Simulation summary

Task: estimate the transition-state theory on rev-vdW-DF2//r2SCAN+rVV10 result for the ligand transfer F* + BCl3 → Cl* + BFCl2, which hands Cl to a top Sn atom (originally bonded to 6 F; already with 2 Cl in place of as many F) on SnF₄(001) (1.65 nm² surface cell) (remark: r2SCAN+rVV10 missed its lab check on barriers; this method's largest rise lies between other states).
Answer: log10 of the rate of crossing the barrier in s⁻¹ (from the gas at 1 Torr, per free site, 150 °C) -1.5, log10 of the rate of crossing the barrier in s⁻¹ (from the gas at 1 Torr, per free site, 250 °C) -1.2, log10 of the rate of crossing the barrier in s⁻¹ (from the gas at 1 Torr, per free site, 350 °C) -0.9, log10 of the rate constant of crossing the barrier in s⁻¹ (from the adsorbed state, 150 °C) 6.5, log10 of the rate constant of crossing the barrier in s⁻¹ (from the adsorbed state, 250 °C) 7.3 and log10 of the rate constant of crossing the barrier in s⁻¹ (from the adsorbed state, 350 °C) 7.9